Calculated properties

compound	case	method	remark	result
(001) facet of monoclinic-phase HfO2, fluorinated to 7.6 bridging F per nm²	surface Hf atom (bonded to 4 O and 2 F, and to N of the adsorbate; 1.0 Å below the adsorbate-free surface's top heavy atom) beside intact adsorbed N2H4, adsorbate coverage of 0.95 per nm²	r2SCAN ΔSCF on r2SCAN+rVV10 geometries	its lab check passed, but had no case like this; one of several forms of this termination; the surface is metastable, as it has a lower form; less sure for a transition metal in a compound	core-level Hf 4f7/2 binding-energy shift (relative to the substrate's own line) 0.12 eV; initial-state part of the Hf 4f7/2 shift (relative to the substrate's own line) -0.17 eV; final-state (screening) part of the Hf 4f7/2 shift (relative to the substrate's own line) 0.29 eV
6-layer stack of BN in Ab Ca Ab Bc Ab Bc stacking	stacking written from the bottom layer up, anion sites capitalized	HSE06 on r2SCAN+rVV10 geometries	not checked against measurements	calculated band gap 5.5 eV